Simulation summary

We ran PBEsol on HSE06 geometries on a complex of a sulfur substitutional on oxygen and an interstitial sodium atom in α-quartz SiO2 (P3221) (charge 0, spin 1/2, about C1 symmetry, nucleus: Na with 5 O at 2.17 to 2.59 Å and 1 S at 2.69 Å, part of the defect, 2.85 Å from the atom with the most spin) and found that its C_Q(²³Na) is -4.78 MHz and its N↑ − N↓ in the atom's Voronoi cell is 0.003 electrons. When a complex of a sodium substitutional on magnesium and a magnesium vacancy in rock-salt MgO (charge -1, spin 1, about C2v symmetry, nucleus: Na with 6 O at 2.21 to 2.25 Å, part of the defect, 2.25 Å from the atom with the most spin) is calculated with r2SCAN on HSE06 geometries, the C_Q(²³Na) is -1.59 MHz and the N↑ − N↓ in the atom's Voronoi cell is -0.003 electrons. We ran PBEsol on HSE06 geometries on sodium at a substitutional site in diamond (C) (charge -1, spin 1, about C2v symmetry, nucleus: Na with 12 C at 1.87 to 2.57 Å, part of the defect, 1.87 Å from the atom with the most spin) (remark: not a gapped ground state in this method) and found that its C_Q(²³Na) is -0.67 MHz and its N↑ − N↓ in the atom's Voronoi cell is 0.107 electrons. When Ag on Zn's site next to Na on Zn's site in wurtzite ZnO (P63mc) (charge 0, spin 1, about Cs symmetry, nucleus: Na with 4 O at 2.17 to 2.24 Å, part of the defect, 3.2 Å from the atom with the most spin) is calculated with r2SCAN on HSE06 geometries, the C_Q(²³Na) is 1.50 MHz and the N↑ − N↓ in the atom's Voronoi cell is 0.001 electrons.